| Formula | Case | Method | Remark | Largest free energy barrier at 80 °C measured from the reactants or any preceding minimum [kJ/mol] | log10 of the Eyring rate constant per bond (s⁻¹) at 80 °C and 1 M preassociated etchant |
|---|---|---|---|---|---|
| etch reaction of GeH$_{2}$(OH)-GeH$_{3}$ with NH$_{4}$⁺/HF$_{2}$⁻ (germanium cluster model, Ge-Ge bond breaking, aqueous) | reactants plus 3 explicit H2O, preformed etchant complex conc. 1 M, direct non-adduct route | ωB97M-V/SMD//B3LYP-D4 | this method missed its lab check; the change with temperature is unreliable; ωB97M-V's barriers for Ge and SiGe are far above those from measured etch rates | 141.3 | -8.0 |